Simulation summary

| compound | system | theory | remark | electric quadrupole interaction constant C_Q(⁶⁷Zn) [MHz] |
|---|---|---|---|---|
| amorphous InGaZnO4 with a low mass density of 5.24 g cm⁻³ | Zn atom (bonded to 4 O; 3.65 Å from the defect) at interstitial H (charge -1; as a hydroxyl; nearest metals Ga at 2.5 Å, In at 2.6 Å, Zn at 2.8 Å, In at 3.0 Å and In at 3.1 Å) | LAK on r2SCAN geometries | such values missed their lab check; a learned potential made the glass; metals trap two of the electrons, and in HSE06 such forms are almost never as stable as charge +1 | -18.0 |